First-principles data

We ran transition-state theory on PBE0-D3(BJ) with Lindemann falloff on the gas-phase reaction AlH(CH3)Cl → Al(CH2)Cl + H2 (remark: the same calculation in ωB97M-V missed its lab check on main-group rates; the saddle lies below the separated products) and found that its log10 of the first-order rate constant in s⁻¹ at 300 °C under 100 Pa of N2 is -15.0.
We ran r2SCAN + defect scattering theory on interstitial nitrogen (N_i) in YSi (No. 63) (remark: not checked against measurements) and found that its average residual resistivity per at.% over crystal directions, dilute limit is 38.9 μΩ cm per at.%, its a-axis residual resistivity per atomic percent in the dilute limit is 61.0 μΩ cm per at.%, its Δρ0,b/c in the dilute limit is 45.7 μΩ cm per at.% and its Δρ0,c per at.% in the dilute limit is 9.97 μΩ cm per at.%.
We ran r2SCAN+rVV10 on wurtzite Al0.75Sc0.25N with La on 16.7% of the cation sites ((0001) film at +1% biaxial strain, one quasi-random Al28Sc12La8N48 cell) and found that its mean Bader net atomic charge on aluminum is 2.48 e, its mean Bader net atomic charge on lanthanum is 1.80 e, its mean Bader net atomic charge on scandium is 1.88 e and its mean Bader net atomic charge on nitrogen is -2.22 e.
We ran DFT-HSE06 on O on Ge's site in diamond-cubic Ge (Fd-3m) (charge -1, 1 unpaired electron, O relaxed off the site, like an interstitial beside a vacancy) (remark: from a small supercell, whose images affect the defect strongly; rough, as an atom is too loosely held to be harmonic) and found that its O–Ge stretching force constant for the 2 nearest Ge atoms among the neighbors of O and of its initial site is 12.1 eV/Å², its stretching constant k(O–Ge) for the 3rd nearest Ge among atoms neighboring O or its starting site is 0.1 eV/Å² and its O–Ge stretching force constant for the 4th nearest Ge among the neighbors of O and of its initial site is 0.2 eV/Å².